bare Pnma-NiSi(010) (shortest cell edge along b), surface Ni atom (bonded to 4 Si, and to C of the adsorbate; 0.3 Å above the adsorbate-free surface's top heavy atom; one of 2 alike) beside intact adsorbed W(CO)6, coverage 0.89 per nm² by PBEsol ΔSCF on r²SCAN+rVV10 geometries (remark: its lab check passed, but had no case like this; the thin slab distorts; the surface is metastable, as it has a lower form; its calibration, in a metal, may not carry over; a bond of the surface opens) => binding energy of the Ni 2p3/2 photoemission line (zero at the Fermi level, calibrated using one measured line) 853.34 eV
bare NiAl(110), surface Ni atom (bonded to 6 Al and 4 Ni, and to In of the adsorbate; 0.2 Å below the adsorbate-free surface's top heavy atom; one of 2 alike) beside reacted InMe3 (split into C2H6In (on Al and Ni) and CH3 (on Al and Ni)), coverage 1.08 per nm² by RPBE ΔSCF on r²SCAN+rVV10 geometries (remark: its lab check passed, but had no case like this; other products may be lower) => binding energy of the Ni 2p3/2 photoemission line (zero at the Fermi level, calibrated using one measured line) 852.78 eV, Ni 2p3/2 BE shift from the substrate signal -0.10 eV